- Al(C$_{2}$H$_{5}$)$_{3}$ on Al-terminated Al$_{3}$Ti(110) with a preadsorbed CH$_{3}$ density of 7.1 × 10¹⁴ cm⁻², surface cell area 1.4 nm²: r2SCAN+rVV10//rev-vdW-DF2 (remark: the same calculation in rev-vdW-DF2 missed its lab check on clean surfaces; it may split as it lands; the layer has a lower arrangement that the search missed; the search may have missed a lower arrangement of the layer; the layer is metastable) adsorption energy (negative if bound) -0.69 eV
- zinc-blende cadmium(II) telluride, As substituting for Te next to a Cd vacancy defect, lowest formation energy configuration for each q: r²SCAN (remark: not checked against measurements) lowest principal value of the elastic dipole (positive if it expands the crystal) (charge -2, Fermi level at the valence band top) -9.8 eV, middle principal value of the elastic dipole (positive if it expands the crystal) (charge -2, Fermi level at the valence band top) -8.0 eV, highest principal value of the elastic dipole (positive if it expands the crystal) (charge -2, Fermi level at the valence band top) -8.0 eV
- the gas-phase ligand exchange Ir(hfac)(CO)2 + SiH2Cl2 → IrCl(CO)2 + SiH2ClOC(CF3)(CHC(CF3)(O)), hfac: hexafluoroacetylacetonate: PW6B95-D3(BJ)//ωB97X-D3(BJ) (remark: not checked against measurements) reaction enthalpy at 298 K 111.3 kJ/mol
- cubic Y2O3 [Ia-3], Hf on Y's site next to interstitial H, charge +1, spin 1/2, on the Y site with 6 O at a mean 2.28 Å, about C1 symmetry, nucleus: Hf with 6 O at 2.11 to 2.12 Å, part of the defect, 4.42 Å from the atom with the most spin: DD-PBE0 on HSE06 geometries (remark: this charge is never the stable one) net spin on the atom (in its Voronoi cell) 0.001 electrons
- Ge vacancy near the interface of pseudomorphic Ge on Si(001), distance to interface 1: 3.6 Å, within Ge, site coordination: 4 Ge, Fermi level: Ge VBM, reference phase: Ge: HISS (remark: one site in one model; not checked against measurements) formation energy (charge 0) 2.54 eV, formation energy (charge -1) 2.75 eV, formation energy (charge -2) 3.24 eV
- one Ru atom on free-standing graphene with a 21.8° tilt boundary of pentagons and heptagons: r2SCAN+rVV10 (remark: not checked against measurements) barrier to pass through the sheet from its deepest site 4.83 eV
- cubic C (carbon) [Fd-3m, cubic], interstitial C at the Frank partial of interstitial type, Burgers vector 1/3⟨111⟩, line along ⟨110⟩, fault plane (111), core structure: 5/7 ring, with every atom fourfold, one defect per 10.1 Å of line: HSE06 on r2SCAN geometries (remark: not checked against measurements) transition level above the bulk valence band (+1/0, in the bulk) 1.13 eV, transition level above the bulk valence band (0/-1, in the bulk) 4.22 eV
- H interstitial in an amorphous Ga-Sn mixed oxide (Ga:Sn = 1:1 by moles of metal): HSE06 (relaxed in HSE06) (remark: a learned potential made the glass; not checked against measurements; some of its traps are shallow in r2SCAN, and may ionise in a larger cell) standard deviation over sites of the energy as a hydroxyl beside two trapped electrons less that as a hydride (charge -1) 0.44 eV